{"formula": "4-layer WS2 with AbA BcB CbC BaB stacking", "case": "site order: bottom to top, uppercase = anion", "xc": "rev-vdW-DF2 with spin-orbit coupling", "remark": "not checked against measurements", "mean electrostatic potential at layer 2's atoms minus layer 1's (from the bottom) [mV]": -51.8, "mean electrostatic potential at layer 3's atoms minus layer 2's (from the bottom) [mV]": -0.7, "mean electrostatic potential at layer 4's atoms minus layer 3's (from the bottom) [mV]": -67.7}
{"formula": "Rh2Si", "sg": "Pnma", "case": "interstitial Cl", "xc": "LAK + defect scattering theory", "remark": "not checked against measurements; a host atom left its site as it relaxed", "residual resistivity in the dilute limit (averaged over directions) [μΩ cm per at.%]": 84.9}
{"formula": "diamond (C)", "case": "point defect H_C, q = -1, spin moment 2 μB, H relaxed off-site, without phonon-carrier scattering", "xc": "PBEsol (partly with r2SCAN force constants) + T-matrix and Boltzmann transport", "remark": "the same calculation in r2SCAN missed its lab check on dopants that give free carriers; leaves out scattering by the defect's spin or reorientation; from a small supercell, whose images affect the defect strongly", "lattice thermal conductivity at 300 K (1e17 defects/cm³) [W/(m K)]": 2310, "lattice thermal conductivity at 300 K (1e18 defects/cm³) [W/(m K)]": 2230, "lattice thermal conductivity at 300 K (1e19 defects/cm³) [W/(m K)]": 1740, "lattice thermal conductivity at 300 K (1e20 defects/cm³) [W/(m K)]": 816, "lattice thermal conductivity at 300 K (1e21 defects/cm³) [W/(m K)]": 294}
{"formula": "amorphous In-Ga-Zn oxide (In:Ga:Zn = 2:1:1)", "case": "In atom (bonded to 6 O at 2.10 to 2.45 Å), defect-free, quenched sample 6", "xc": "HSE06 on r2SCAN geometries", "remark": "such values missed their lab check, which had only other elements; a learned potential made the glass", "quadrupole coupling C_Q of ¹¹⁵In [MHz]": -198}
{"formula": "amorphous SiO2 with 4.1 OH/nm²", "case": "MoO2Cl2 adsorbed on a full inhibitor layer of trimethoxy(phenyl)silane (bound by SiPh(OMe)3 + H* → SiC8H11O2* + CH4O; 2.1 per nm²), less one molecule per cell,, cell footprint 1.45 nm², gas pressure set to 10 Pa", "xc": "transition-state theory on HSE06-D3(BJ)//r2SCAN+rVV10", "remark": "not checked against measurements; one patch of a glass that a learned potential made; the reference layer relaxed to a lower form; the slab has a lower form; with estimated vibrations", "log10 of the equilibrium fractional coverage by the intact molecule, ignoring reactions (400 °C)": -5.4}
{"formula": "the reaction H2O* + Cl* → HCl* + OH* on Rh(111) precovered with 6.0 Cl per nm²", "case": "1.01 nm² cell", "xc": "r2SCAN+rVV10//rev-vdW-DF2", "remark": "the same calculation in rev-vdW-DF2 missed its lab check on clean surfaces' barriers; the barrier may be too high, as the path starts above the reactants' lowest state; the slab's lower magnetic state isn't used", "activation barrier from the separately adsorbed reactants [eV]": 1.68, "reverse activation barrier from the separately adsorbed products [eV]": 0.33}
{"formula": "rhombohedral SrCu2Ga", "sg": "R-3m", "xc": "DFT-r2SCAN", "remark": "not checked against measurements", "squared Drude plasma energy (along a) [eV²]": 48.1, "squared Drude plasma energy (along c) [eV²]": 5.60}
{"formula": "N at the Σ9 (221)[1-10] symmetric tilt grain boundary in fcc Cu", "case": "interstitial, 5.21 solute atoms per nm²", "xc": "r2SCAN + Landauer transport", "remark": "this method missed its lab check on pure metals' clean boundaries", "specific resistance added to the clean boundary's [fΩ m²]": 0.542, "specific resistance [fΩ m²]": 0.791, "mean electron reflection probability [%]": 47.4, "Landauer conductance per area [×10¹⁵ S/m²]": 0.5996}
{"formula": "cubic Si", "sg": "Fd-3m", "case": "Cl_i at the 30° Shockley partial, Burgers vector 1/6⟨112⟩, line along ⟨110⟩, glide plane (111), core structure: glide set, with its core atoms paired along the line, one defect per 15.4 Å of line", "xc": "DFT-r2SCAN", "remark": "this method missed its lab check", "binding energy to the dislocation (positive if they attract, Fermi level at mid-gap, charge -1 at the core and +1 in the bulk) [eV]": 2.20, "binding energy to the dislocation (positive if they attract, charge +1) [eV]": 1.70}
{"formula": "otherwise hydrogen-terminated Si(110) surface", "case": "reaction Cl* + H* → HCl(g) (recombinative desorption) at two top atoms that surface each other across a trough (Si-Cl and Ge-H), 1.25 nm² simulation cell", "xc": "RPBE//r2SCAN+rVV10", "remark": "r2SCAN+rVV10 missed its lab check on barriers", "activation barrier [eV]": 2.39, "reverse barrier (from the adsorbed products) [eV]": 0.07, "overall barrier (largest rise from any state to a later one, desorption included) [eV]": 2.39}
{"formula": "CH2 on an otherwise clean Ir(111) surface", "case": "coverage 0.98 per nm², reacted: split into CH (on Ir) and H (on Ir), 1 C-H bond opened", "xc": "r2SCAN+rVV10", "remark": "this method missed its lab check; other products may be lower", "reactive adsorption energy from the gas (negative if exothermic) [eV]": -4.93}
{"formula": "LaF3(0001) facet", "case": "ligand transfer F* + Al(CH3)3 → CH3* + AlF(CH3)2, which hands CH3 to a top La atom (originally bonded to 9 F), in-plane supercell area: 1.33 nm2", "xc": "HSE06-D3(BJ)//r2SCAN+rVV10", "remark": "not checked against measurements; the ligand ends on another atom", "reaction energy (from the separated reactants to the separated products) [eV]": 0.84, "desorption energy of the gaseous product [eV]": 1.24}
{"formula": "an α-In2Se3-type monolayer of Ga2S3", "case": "at -2% biaxial strain, uniform polarization reversal at fixed lattice", "xc": "r2SCAN+rVV10", "remark": "not checked against measurements", "switching barrier [meV per 5-atom cell]": 124.59}
{"formula": "gas-phase dissociation Pt(CO)2(CNMe) → Pt(CO)2 + CNMe", "case": "CNMe: methyl isocyanide", "xc": "B2GP-PLYP-D3(BJ)//ωB97X-D3(BJ)", "remark": "not checked against measurements", "bond dissociation energy at 0 K [eV]": 1.26}
{"formula": "atomic O adsorbed on hydroxylated rutile SnO2(110), with 4.7 terminal OH and 4.7 bridging OH per nm²", "case": "coverage 0.78 per nm², reacted: O2H (with OH from the surface, on Sn)", "xc": "rev-vdW-DF2//r2SCAN+rVV10", "remark": "not checked against measurements; depends on the slab's thickness; other products may be lower", "reactive adsorption energy from the gas (negative if exothermic) [eV]": -2.27}
{"formula": "bare NiAl (110) substrate", "case": "surface Al atom (bonded to 6 Ni and 4 Al, and to Mo of the adsorbate; 0.1 Å above the adsorbate-free surface's top heavy atom; one of 2 alike) beside reacted Mo(CO)6 (split into C5MoO5 (on Al and Ni) and CO (on Ni)), adsorbed at an areal density of 1.08/nm²", "xc": "r2SCAN ΔSCF on r2SCAN+rVV10 geometries", "remark": "its lab check passed, but had no case like this; other products may be lower", "core-level Al 2p3/2 binding-energy shift (relative to the substrate's own line) [eV]": 0.05, "initial-state part of the Al 2p3/2 shift (relative to the substrate's own line) [eV]": 0.24, "final-state (screening) part of the Al 2p3/2 shift (relative to the substrate's own line) [eV]": -0.19}